Computed values

| Formula | Space group | Case | Method | Result |
|---|---|---|---|---|
| Co3Fe5 | R-3m, No. 166 | - | DFT-r2SCAN | electronic DOS in a window of about ±0.4 eV centered on the Fermi energy 0.319 states/eV per atom; spin polarization near the Fermi level -15.11 %; largest local magnetic moment (spin contribution) 2.993 μ_B |
| OsCeSi3 | I4mm, No. 107 | neutral vacant silicon site (5-fold site), supercell of 25 atoms | DFT-PBEsol | electronic DOS in a window of about ±0.4 eV centered on the Fermi energy 1.711 states/eV per atom |
| Ru2RhAl3 | P4/mmm | neutral Ru vacancy, 24-atom cell | r2SCAN+SOC | electronic DOS in a window of about ±0.4 eV centered on the Fermi energy 0.475 states/eV per atom |
| L12 TiPt3 | Pm-3m | Au substituting for Pt, 1 in 24 | DFT-PBEsol | electronic DOS in a window of about ±0.4 eV centered on the Fermi energy 0.920 states/eV per atom |
| GaPtSi | F-43m, No. 216 | - | DFT (LDA) | electronic DOS in a window of about ±0.4 eV centered on the Fermi energy 0.316 states/eV per atom |
| Al4TaTi | Cmcm, No. 63 | - | r2SCAN+SOC | electronic DOS in a window of about ±0.4 eV centered on the Fermi energy 0.405 states/eV per atom |
| RuSc2Mg3 | P4/mmm, No. 123 | calcium substitutional on magnesium (next to 12 Mg), 1/27 substitution | DFT-PBEsol | electronic DOS in a window of about ±0.4 eV centered on the Fermi energy 0.471 states/eV per atom |
| Pt2Al | Pnma | Sn substituting for Pt (site 1 of 2), 1 in 16 | HISS | electronic DOS in a window of about ±0.4 eV centered on the Fermi energy 0.207 states/eV per atom |
| AuPd2Se3 | P-3m1, No. 164 | - | TASK | electronic DOS in a window of about ±0.4 eV centered on the Fermi energy 0.309 states/eV per atom |
| Ga4In4Mg | I4/mmm, No. 139 | neutral hydrogen at an interstitial site, supercell of 27 atoms | DFT-PBEsol | electronic DOS in a window of about ±0.4 eV centered on the Fermi energy 0.392 states/eV per atom |
| Pt3Hf5 | I4/mcm, No. 140 | neutral vacant platinum site (8-fold site), supercell of 32 atoms | mBEEF | electronic DOS in a window of about ±0.4 eV centered on the Fermi energy 1.012 states/eV per atom |
| Hf4Se7Te | P3m1, No. 156 | arsenic substitutional on selenium (site 6 of 7), 1/21 substitution | r2SCAN+D3(BJ) | electronic DOS in a window of about ±0.4 eV centered on the Fermi energy 0.157 states/eV per atom |